Simulation summary

formula & symmetry & functional & result \\
\hline
intermetallic LaRhCuSn$_2$ & P2$_1$/m & DFT (r2SCAN) & Cu 3d PDOS per atom integrated over occupied states 9.7; occupied Cu 3d band center relative to the Fermi level -3.13 eV; Sn 5s PDOS per atom integrated over occupied states 1.4; occupied Sn 5s band center relative to the Fermi level -7.71 eV; Sn 5p PDOS per atom integrated over occupied states 2.8; occupied Sn 5p band center relative to the Fermi level -2.81 eV \\
zirconium niobium aluminum carbide ZrNbAlC & P6$_3$mc & DFT (r2SCAN) & Zr 4d PDOS per atom integrated over occupied states 3.0; occupied Zr 4d band center relative to the Fermi level -2.60 eV; Nb 4d PDOS per atom integrated over occupied states 4.1; occupied Nb 4d band center relative to the Fermi level -2.86 eV; Al 3p PDOS per atom integrated over occupied states 2.2; occupied Al 3p band center relative to the Fermi level -2.46 eV \\
strontium zinc silicide SrZnSi & P$\bar{6}$m2 & DFT (r2SCAN) & Zn 3d PDOS per atom integrated over occupied states 10; occupied Zn 3d band center relative to the Fermi level -7.40 eV; Si 3p PDOS per atom integrated over occupied states 4.2; occupied Si 3p band center relative to the Fermi level -1.95 eV \\
Au7Zn2Ga & C2/c & DFT (r2SCAN) & Au 5d PDOS per atom integrated over occupied states 9.7; occupied Au 5d band center relative to the Fermi level -4.80 eV; Zn 3d PDOS per atom integrated over occupied states 10; occupied Zn 3d band center relative to the Fermi level -7.84 eV; Ga 4s PDOS per atom integrated over occupied states 1.4; occupied Ga 4s band center relative to the Fermi level -7.25 eV \\
Rb$_3$PbGe$_2$Cl$_9$ & P$\bar{3}$m1 & r2SCAN+rVV10 & Rb 4p PDOS per atom integrated over occupied states 6.0; centre of gravity of the occupied Rb 4p states with respect to the top of the valence band -11.70 eV; Pb 6s PDOS per atom integrated over occupied states 1.9; centre of gravity of the occupied Pb 6s states with respect to the top of the valence band -7.84 eV; Pb 6p PDOS per atom integrated over occupied states 1.4; Ge 4s PDOS per atom integrated over occupied states 1.9 \\
GdYCu2O4 & P-3m1 & DFT (r2SCAN) & Cu 3d PDOS per atom integrated over occupied states 9.6; centre of gravity of the occupied Cu 3d states with respect to the top of the valence band -0.99 eV; O 2p PDOS per atom integrated over occupied states 5.0; centre of gravity of the occupied O 2p states with respect to the top of the valence band -3.57 eV \\
ordered CdGe$_{0.5}$Si$_{0.5}$As$_2$ & I$\bar{4}$ & r2SCAN+rVV10 & Cd 4d PDOS per atom integrated over occupied states 10; centre of gravity of the occupied Cd 4d states with respect to the top of the valence band -8.58 eV; Ge 4s PDOS per atom integrated over occupied states 1.3; centre of gravity of the occupied Ge 4s states with respect to the top of the valence band -9.57 eV; Ge 4p PDOS per atom integrated over occupied states 2.4; Si 3p PDOS per atom integrated over occupied states 2.4 \\
zirconium cobalt boride ZrCo$_2$B$_2$ & I4/mmm & DFT (r2SCAN) & Zr 4d PDOS per atom integrated over occupied states 2.9; occupied Zr 4d band center relative to the Fermi level -3.22 eV; Co 3d PDOS per atom integrated over occupied states 7.8; occupied Co 3d band center relative to the Fermi level -2.27 eV; B 2p PDOS per atom integrated over occupied states 2.7; occupied B 2p band center relative to the Fermi level -3.79 eV \\
Bi$_2$Mo$_3$O$_{10}$(TeO$_3$)$_2$ & C2/c & DFT (r2SCAN) & Te 5s PDOS per atom integrated over occupied states 1.4; centre of gravity of the occupied Te 5s states with respect to the top of the valence band -8.04 eV; Te 5p PDOS per atom integrated over occupied states 1.8; centre of gravity of the occupied Te 5p states with respect to the top of the valence band -4.16 eV; O 2p PDOS per atom integrated over occupied states 4.8; centre of gravity of the occupied O 2p states with respect to the top of the valence band -2.64 eV \\
ZrTi2Ni3PdAs4 & Pm & DFT (r2SCAN) & Pd 4d PDOS per atom integrated over occupied states 9.2; occupied Pd 4d band center relative to the Fermi level -3.84 eV; As 4s PDOS per atom integrated over occupied states 1.6; occupied As 4s band center relative to the Fermi level -12.21 eV; As 4p PDOS per atom integrated over occupied states 3.8; occupied As 4p band center relative to the Fermi level -4.36 eV \\
Hg2GeS & R3m & r2SCAN+rVV10 & Hg 5d PDOS per atom integrated over occupied states 10; centre of gravity of the occupied Hg 5d states with respect to the top of the valence band -5.88 eV; Ge 4s PDOS per atom integrated over occupied states 1.8; centre of gravity of the occupied Ge 4s states with respect to the top of the valence band -7.14 eV; Ge 4p PDOS per atom integrated over occupied states 2.1; S 3p PDOS per atom integrated over occupied states 4.4 \\
K2AgSnCl8 & P-1 & r2SCAN+rVV10 & Sn 5p PDOS per atom integrated over occupied states 1.8; Cl 3p PDOS per atom integrated over occupied states 5.5; centre of gravity of the occupied Cl 3p states with respect to the top of the valence band -2.05 eV \\
SbTe$_5$ & P2/m & r2SCAN+rVV10 & Te 5p PDOS per atom integrated over occupied states 4.1; occupied Te 5p band center relative to the Fermi level -3.00 eV \\
HfRhAs & Pnma & DFT (r2SCAN) & As 4p PDOS per atom integrated over occupied states 3.6; occupied As 4p band center relative to the Fermi level -5.02 eV \\
C$_7$H$_5$Cl$_6$OSb & P2$_1$/m & r2SCAN+rVV10 & C 2p PDOS per atom integrated over occupied states 2.7; centre of gravity of the occupied C 2p states with respect to the top of the valence band -4.13 eV; O 2p PDOS per atom integrated over occupied states 4.6; centre of gravity of the occupied O 2p states with respect to the top of the valence band -4.58 eV; Cl 3p PDOS per atom integrated over occupied states 5.3; centre of gravity of the occupied Cl 3p states with respect to the top of the valence band -1.90 eV \\
ordered Rb$_{0.25}$K$_{0.75}$NO$_3$ & R32 & DFT (r2SCAN) & Rb 4p PDOS per atom integrated over occupied states 6.0; centre of gravity of the occupied Rb 4p states with respect to the top of the valence band -8.74 eV; K 3p PDOS per atom integrated over occupied states 6.0; centre of gravity of the occupied K 3p states with respect to the top of the valence band -11.48 eV; N 2p PDOS per atom integrated over occupied states 1.8; centre of gravity of the occupied N 2p states with respect to the top of the valence band -7.69 eV \\